Computed values

compound & case & method & remark & energy of the molecule beside the bond before it reacts (relative to the free gas and the empty glass) [eV] \\
\hline
phosphorus-doped oxide (PSG) with 1 P per 8 Si (Si$_{32}$P$_4$O$_{74}$ cell) & reaction Si-O + H2 → Si-H + H-O of one molecule with one Si-O bond, a single typical 1.62 Å bond between the attacked Si (bound to 4 O) and the leaving O (bound to 2 Si, bond angle 148°) & r2SCAN+rVV10 & not checked against measurements; the glass is a bond-switching model & 0.07 \\